Calculated properties

| compound | space group | method | ΔHf [eV atom⁻¹] | lab value |
|---|---|---|---|---|
| MgSi2B12 | Pnma, No. 62 | r2SCAN+rVV10 | -0.13 | - |
| Ba2Pt | Fm-3m | r2SCAN+rVV10 | -0.66 | - |
| Mg2PoBr2 | R-3m, No. 166 | HSE06+D3 | -1.23 | - |
| KMg4B3O9 | P2/c, No. 13 | r²SCAN | -2.71 | - |
| CeTcPN | P4/nmm | r²SCAN | -1.21 | - |
| Ti2O3F | P4/mmm | PBEsol | -3.11 | - |
| YRhH4 | Cmcm | r²SCAN | -0.59 | - |
| TbAgSe2 | P212121 | r²SCAN | -1.43 | - |
| VBO4 | I-4, No. 82 | r²SCAN | -2.49 | - |
| NbTl3Te4 | I-43m, No. 217 | r²SCAN | -0.42 | - |
| GaLa3 | Cmcm, No. 63 | PBE | -0.27 | - |
| W2BiNaO8 | I-4, No. 82 | r²SCAN | -2.16 | - |
| NaCl-type TlI | - | r2SCAN+rVV10 | -0.70 | TlI (Cmcm): formation enthalpy = -29.6 kcal/mol (single crystal, 298 K) |
| PtBiBa2O6 | Fm-3m, No. 225 | r²SCAN | -1.80 | - |
| GaB2N2 | P-3m1 | r2SCAN+rVV10 | -1.02 | - |
| HgCuSI | Pna21, No. 33 | HSE06 | -0.36 | - |